First-principles data

According to r²SCAN+rVV10, one Re atom on substrate-free monolayer 1H-MoS2 with a Mo-centred vacancy complex that includes all six S neighbours, three from each face (remark: this method missed its lab check; includes a lasting relaxation of the sheet; the empty opening is metastable; a lower state that displaces an atom of the sheet isn't counted) has a ΔE at the most stable site vs. bulk Re of 0.14 eV and an energy at the most stable site relative to an adatom on the pristine sheet of -6.13 eV.
At the r²SCAN+rVV10 level, one Re atom on free-standing pristine monolayer 1T-HfS2 (remark: this method missed its lab check; may not be converged) shows a ΔE at the most stable site vs. bulk Re of 4.12 eV and a saddle-point energy for Re permeation through the sheet, relative to bulk Re of 6.02 eV.
At the r²SCAN+rVV10 level, an isolated Re atom on unsupported graphene with a divacancy whose rim has 4 C sites occupied by N (remark: this method missed its lab check) shows a ΔE at the most stable site vs. bulk Re of 0.80 eV, a saddle-point energy for Re permeation through the sheet, relative to bulk Re of 0.85 eV, an energy at the most stable site relative to an adatom on the pristine sheet of -7.00 eV and a transition-state energy of through-layer migration, adatom on the pristine layer as reference of -6.95 eV.
At the r²SCAN+rVV10 level, one Re atom on free-standing pristine monolayer 1H-WSe2 (remark: this method missed its lab check; a lower state that displaces an atom of the sheet isn't counted) shows a ΔE at the most stable site vs. bulk Re of 5.98 eV.
According to r²SCAN+rVV10, a single Re atom on unsupported monolayer hexagonal BN with a six-atom ring hole passivated by 6 H, one per rim atom (remark: this method missed its lab check; the path didn't fully converge) has a saddle-point energy for Re permeation through the sheet, relative to bulk Re of 7.74 eV and a transition-state energy of through-layer migration, adatom on the pristine layer as reference of 0.01 eV.